At the HSE06 hybrid DFT level, NbW2B6 (R-3m) shows a computed E_gap of 0.00 eV.

According to TASK, monoclinic Cd₄S₃Se (Cm) has a computed E_gap of 2.35 eV.

According to r2SCAN meta-GGA, rhombohedral Ba₂BiO₆Sc (R3̄) (remark: doubtful) has a computed E_gap of 2.30 eV.

According to DFT-LDA, tetragonal B₂CLaNi₂ (I4/mmm) (lattice parameters set to LaIr₂B₂C values) has a computed E_gap of 0.00 eV.

At the SG4 level, ScZr2MgN (P4/mmm) shows a computed E_gap of 0.00 eV.

At the DD-RSH-CAM level, rhombohedral Cs₂N₂S (R3̄m) shows a computed E_gap of 2.81 eV.

At the evGW0@PBEsol level, AlGe2Sb (I-42d) (on the lattice of GaGe2Sb) shows a computed E_gap of 0.70 eV.

At the HSE06 hybrid DFT level, cubic AsCaNa (F4̄3m) shows a computed E_gap of 2.31 eV.

At the HSE06 hybrid DFT level, tetragonal BrClI₄Rb₂Zr (I4mm) shows a computed E_gap of 2.78 eV.

According to HISS+SOC, cubic BeHg₃S₄ (P4̄3m) has a computed E_gap of 1.87 eV.

According to HSEsol, PbHg2Zn2Se5 (I-4m2) has a computed E_gap of 1.16 eV.

According to HSE06 hybrid DFT, tetragonal CdCuO₂ (I4̄2d) has a computed E_gap of 0.00 eV.

At the DFT (PBEsol) level, tetragonal SSeZn₂ (P4̄m2) shows a computed E_gap of 1.55 eV.

At the HISS level, cubic CdO (Fm3̄m) (-1.6% (001) biaxial strain) shows a computed E_gap of 1.80 eV. Measurements on unstrained CdO (rock-salt, Fm-3m) find a band gap of 0.8 eV (298 K, indirect).

At the optB86b-vdW level, monoclinic Ni₅V (C2/m) (uniaxial [001] strain of +1.5%) shows a computed E_gap of 0.00 eV.

At the HSE06 hybrid DFT level, monoclinic La₃Lu₂S₃Se₃Y (Cm) shows a computed E_gap of 0.00 eV.

According to HSE06 hybrid DFT, monoclinic Ca₄Mg₂SSe₅ (C2/m) has a computed E_gap of 3.27 eV.

According to ωB97X, tetragonal AgCaCsH₄ (I4mm) has a computed E_gap of 7.36 eV.

At the TM level, tetragonal N₅Ti₄ (I4/m) shows a computed E_gap of 0.00 eV.

At the HSE06 hybrid DFT level, LaAg2Pt3 (Cmmm) (on the lattice of LaRh2Pt3) shows a computed E_gap of 0.00 eV.

At the HISS level, rhombohedral PbSnTe₂ (R3m) (uniaxially strained by +2.4% along [11̄00], zero transverse strain) shows a computed E_gap of 0.81 eV.

According to WC, TiSi2C3 (P3m1) has a computed E_gap of 0.90 eV.

According to HSE06 hybrid DFT, Nb2TaVC4 (R-3m) has a computed E_gap of 0.00 eV.

According to HSE06 hybrid DFT, monoclinic KNa₃O₁₀S₄ (Pm) has a computed E_gap of 4.78 eV.